Simulation summary

formula, system, method, remark, ¹⁷O Fermi contact term [MHz], ¹⁷O HFC tensor principal value of least magnitude [MHz], principal ¹⁷O HFCC (middle in magnitude) [MHz], ¹⁷O HFC tensor principal value of greatest magnitude [MHz]
amorphous-phase InGaZnO4, "O atom (neighbours Zn at 1.93 Å (which has 4 O), Zn at 1.99 Å (4 O), Zn at 2.17 Å (4 O), In at 2.21 Å (4 O); 2.41 Å from the defect) at an O vacancy holding two H (charge +1; as two H on metals; the missing O was bonded to 2 In, 1 Ga and 1 Zn; nearest metals In at 2.1 Å, Zn at 2.2 Å, Ga at 2.3 Å, In at 2.7 Å and Zn at 3.1 Å)", HSE06 on r²SCAN geometries, a learned potential made the glass; the structure isn't a minimum in HSE06; this form is never the stable one in HSE06, -46.3, -21.2, -21.5, -96.2